Simulation summary

DFT-HSE06 run on LuCuIn (P-62m), (10-10)-oriented surface, film thickness 18.9 Å (remark: doubtful: it includes the strain energy of another functional's geometry) finished: surface energy = 1.5 J/m²
GAM run on Rb2CdZn2O4 (C2/m), (110)-oriented surface, film thickness 9.8 Å (remark: doubtful: the cells may differ in a second way, such as a distortion that only some of them made, so their differences needn't come from the stated change) finished: theoretical smallest direct gap = 1.784 eV
r2SCAN+rVV10 run on orthorhombic antiperovskite Ba3GeO, (100)-oriented surface, film thickness 11.3 Å finished: electron affinity = 1.8 eV
DFT-PBEsol run on NbIr2 (I41/amd), (001) surface, 12.0 Å film finished: work function = 5.0 eV
DFT-r2SCAN run on Zr2Ti2C3 (C2/m), (001) surface, 15.8 Å film finished: work function = 3.4 eV
BEEF-vdW run on Pb2ZrNbO6 (R3m), Bi substituting for Pb (site 1 of 2), 1 in 8 (remark: doubtful: a missing or small moment may come from starting with too little spin, or none) finished: density of states within about 0.4 eV of the Fermi level = 0.162 states/eV per atom
DFT (LDA) run on TaMo2B2 (P4/mbm), (100) surface, 12.1 Å film finished: density of states within about 0.2 eV of the Fermi level = 0.511 states/eV per atom
DFT-r2SCAN run on BaMgAg (I4/mmm), (100)-oriented surface, film thickness 4.7 Å finished: mean distance to the nearest neighbour = 2.975 Å, distance between the film's outermost nuclei = 3.377 Å, shortest distance between two atoms = 2.711 Å
r2SCAN+D3(BJ) run on ZrTaNb4W2S16 (Amm2) finished: mean distance from Zr to its 6 nearest neighbours = 2.529 Å
r2SCAN+D3(BJ) run on Li2PdBr6 (P-31m), neutral Li on the Br site (Li_Br), periodic cell with 27 atoms finished: mean outward shift of the defect site's first shell of neighbours = 0.011 Å, largest shift of a host atom = 0.563 Å
rVV10 run on MoVSe2Te2 (P3m1), Ta on the vanadium site (Ta_V), 1/4 substitution finished: density of states within about 0.4 eV of the Fermi level = 0.285 states/eV per atom, spin polarisation near the Fermi level = -22.55 %, net spin moment of the cell = 3.461 μB, largest spin moment on one atom = 1.014 μB
SG4 run on La8CuSn2 (P-1), (010)-oriented surface, film thickness 12.9 Å finished: work function = 3.1 eV
DFT-r2SCAN run on NbPd4 (I4/m), (100)-oriented surface, film thickness 15.6 Å finished: density of states within about 0.2 eV of the Fermi level = 0.626 states/eV per atom
DFT-PBEsol run on SrAl4O7 (C2/c), Ag on the Sr site (Ag_Sr), 1/4 substitution finished: net spin moment of the cell = 1 μB, largest spin moment on one atom = 0.435 μB
MEAM (force field) run on Mn5Co (P-62m) finished: elastic constant C44 = 31.79 GPa, Poisson's ratio (Hill average) = 0.378, longitudinal speed of sound in a polycrystal = 5.121 km/s, transverse speed of sound in a polycrystal = 2.268 km/s, elastic Debye temperature = 332.2 K
GAM run on Ta5Si3N (P6_3/mcm) finished: density of states within about 0.4 eV of the Fermi level = 0.365 states/eV per atom
DFT-PBEsol run on ZnAl (P4/mmm), (110)-oriented surface, film thickness 9.9 Å finished: surface energy = 1.1 J/m²
evGW0@r2SCAN run on BaGe3TeSe3 (Cm) finished: theoretical band gap = 0.8 eV
HISS+SOC run on BaCaGe (Pnma), Mg on the Ca site (Mg_Ca), 1/8 substitution finished: theoretical widest gap near the Fermi level = 0.774 eV, theoretical gap between filled and empty levels = 0.774 eV
SCAN+rVV10 run on VFe2S4 (Pm) (remark: doubtful: it includes the strain energy of another functional's geometry) finished: formation energy = -0.6 eV per atom
DFT-HSE06 run on ordered RhAs0.5Sb0.5 (P2_1/c), (001)-oriented surface, film thickness 5.8 Å finished: work function = 4.8 eV
MS1 run on MgPb2S3 (Immm), (001)-oriented surface, film thickness 12.2 Å finished: electron affinity = 3.2 eV
DFT-HSE06 run on Mg2Cd3ZnS6 (P3m1), Cu on the Cd site (Cu_Cd) (site 1 of 3), 1/12 substitution finished: theoretical widest gap near the Fermi level = 2.114 eV, theoretical gap between filled and empty levels = 0.000 eV, largest spin moment on one atom = 0.365 μB
PET-MAD-S 1.6 (machine-learned potential) run on Cd3STe2 (P3m1), neutral Cd vacancy (site 5 of 6), 48-atom cell, from the pure elements finished: formation energy = 2.4 eV